First-principles data

Compound & Space group & Case & Theory & Remark & Lowest optical phonon at the zone centre (negative if imaginary) [cm⁻¹] \\
\hline
TaAuO$_{3}$ & R-3c & - & N12 & - & -75.83 \\
CuIrSc$_{2}$ & Fm-3m & +1.6% biaxial strain in the (110) plane & HSE06 & - & 94.80 \\
In$_{2}$B$_{3}$As$_{4}$Sb & Cm & - & r2SCAN & - & 42.53 \\
GaPtV & P6$_{3}$/mmc & - & PET-OMat-S (machine-learned potential) & not the ground state & 66.93 \\
Hg$_{5}$ZnSe$_{4}$Te$_{2}$ & P3m1 & - & PET-OMAD-S (machine-learned potential) & - & 13.09 \\
InPd$_{7}$ & I4/mmm & +3% uniaxial strain along [100] & r2SCAN & - & 88.50 \\
HfZrV2Si2 & I4mm & on the lattice of HfZrNb2Si2 & r2SCAN & - & 114.5 \\
Cu$_{4}$Cd$_{2}$S$_{3}$Se$_{3}$ & P3m1 & - & r2SCAN & - & 23.05 \\
AgY$_{2}$Cd & P4/mmm & -2.4% biaxial strain in the (001) plane & PBEsol & doubtful: differences from other cells or methods may come from unequal k-meshes, smearings or other settings & 86.42 \\
orthorhombic VInO$_{4}$ & - & +0.75% shear strain between [010] and [001] & PBEsol & - & 101.7 \\
ScRhNi2 & P4/mmm & - & r2SCAN & - & 158.0 \\
In$_{4}$TaHf & P4/mmm & -2% biaxial strain in the (001) plane & r2SCAN & - & 63.69 \\